Crystal	Symmetry	System	Theory	Remark	Result
Ge3As2Te6	R-3m	electrons	r2SCAN + spin-orbit coupling	The undoped crystal's own electrons and holes change the coefficient by 10 μV/K or more up to 10¹⁸ per cm³ at 300 K, up to 10²⁰ at 600 K and up to 10²⁰ at 900 K, and the second set's often at heavier doping and lower temperature too. Those values, of which some even have their sign reversed, hang on the gap, and on giving electrons and holes the same relaxation time. r2SCAN usually makes a gap too narrow	maximum PF/τ at 300 K with a Seebeck coefficient of at least 100 μV/K in magnitude 12 ×10¹⁰ W/(m K² s)
CoW2Cl10	Cc, No. 9	-	r2SCAN+U+rVV10 shifted to the HSE06 gap	-	589 nm refractive index for polarization 22° off the c-axis 2.18; b-axis refractive index at 589 nm 2.30; refractive index n at 34° from [100] (λ = 589 nm) 2.55
NaHgBrF2	P2_1/m, No. 11	-	r2SCAN+rVV10	-	magnitude of the Hg quadrupole coupling constant 239 MHz; position of the highest-frequency peak in the mercury NQR spectrum 126 MHz
Cu2O (copper(I) oxide)	P2_1/m, No. 11	-	HSE06 + spin-orbit coupling	-	lowest principal conductivity over scattering time at 300 K without doping 0.00044 ×10¹⁸ per Ω m s; lowest principal conductivity over scattering time at 600 K without doping 0.039 ×10¹⁸ per Ω m s; lowest principal conductivity over scattering time at 900 K without doping 0.22 ×10¹⁸ per Ω m s
Cu2ZnGeTe3S	Cm, No. 8	-	r2SCAN+rVV10	-	RMS atomic displacement (S, a axis, 298 K) 0.098 Å; r.m.s. amplitude of vibration of sulfur parallel to the b axis at 298 K 0.102 Å; √⟨u_c²⟩ of S at 298 K 0.097 Å
BaAuGe	P2_13, No. 198	Au-197 Mossbauer data	r2SCAN	-	Au quadrupole splitting 4.07 mm/s; Au-site Vzz 38.3 ×10²¹ V/m²; electric field gradient asymmetry η at the gold nucleus 0.00
Ba2ZnO3	C2/c, No. 15	interstitial Ba (Ba_{i}), defect formation energy minimized over growth conditions	r2SCAN with HSE06 band edges	further charges may be stable	defect formation energy E^f for a mid-gap Fermi level 3.20 eV
LaAuOTe	Cmme	-	r2SCAN	-	rms vibrational amplitude of lanthanum along a single axis at T = 298 K 0.080 Å; rms vibrational amplitude of gold along a single axis at T = 298 K 0.143 Å; rms vibrational amplitude of oxygen along a single axis at T = 298 K 0.088 Å; rms vibrational amplitude of tellurium along a single axis at T = 298 K 0.100 Å